Calculated properties

pyridine adsorbed on GaN(10-10), with one NH2 on each top Ga and one H on each top N, coverage 1.01 per nm², intact by r2SCAN+rVV10 -> surface preparation energy (distortion to the adsorption geometry) 0.03 eV, ΔE$_{def}$ of the adsorbate 0.00 eV, interaction term of the adsorption energy, with adsorbate and surface in their deformed geometries -0.53 eV, change in nonlocal dispersion energy on adsorption -0.27 eV
OH on a 2×2 GaAs(100) surface terminated in As dimers, one H per dimer, coverage 0.78 per nm², intact by r2SCAN+rVV10 (remark: at best metastable, as a reacted form is lower in r2SCAN+rVV10; a bond of the surface opens) -> surface preparation energy (distortion to the adsorption geometry) 2.73 eV, ΔE$_{def}$ of the adsorbate 0.01 eV, interaction term of the adsorption energy, with adsorbate and surface in their deformed geometries -5.06 eV, change in nonlocal dispersion energy on adsorption -0.05 eV, ZPE change on adsorption 0.13 eV, highest-frequency harmonic mode of the adsorbate 3383 cm⁻¹